Crystal  Space group  Case  Method  Remark  Result
Cu2HfSSe2(001) surface  C2/m  19.9 Å thin film  r²SCAN+D3(BJ)  -  EA 3.8 eV
CaPtCuGa2  I-4m2  neutral Cu vacancy, 25-atom cell, from the pure elements  PET-OMAD-S (machine-learned potential)  -  ΔEf 0.0 eV
MgY2Ag  -  film with its surfaces parallel to the (110) planes, thickness: approx. 10 Å  HSE  -  electronic density of states near the Fermi level (within about 0.2 eV) 0.780 states/eV per atom
WPt4  I4/m  -  HSE  -  calculated band-gap energy 0.0 eV
Mo4Rh5Zn(110) surface  P4/mmm  7.7 Å thin film  HSE  -  electronic density of states near the Fermi level (within about 0.2 eV) 0.736 states/eV per atom
Mg2HfTi3O10  Cm  neutral Ti vacancy (site 3 of 3), 48-atom cell, from the pure elements  GGA-PBEsol  -  ΔEf 14.1 eV
BeZn2S3  Imm2  -  PET-OMAD-S+D3(BJ) (machine-learned potential)  -  compression modulus 86 GPa
Y3Pt2Ni  P2_1/m  -  optB88-vdW  -  electronic density of states near the Fermi level (within about 0.4 eV) 0.657 states/eV per atom
ZrCuGa  P-6m2  -  r²SCAN  -  electronic density of states near the Fermi level (within about 0.2 eV) 0.282 states/eV per atom
MgTi2C  P6_3/mmc  -  vdW-DF3-opt2  doubtful: it includes the strain energy of another functional's geometry  E_form -0.5 eV per atom
Zr8CN2  C2/m  -  r²SCAN  -  calculated band-gap energy 0.0 eV
Y2Ta2C3  P-1  neutral Y-on-Ta antisite, 35-atom cell  HSE03  -  electronic density of states near the Fermi level (within about 0.4 eV) 0.333 states/eV per atom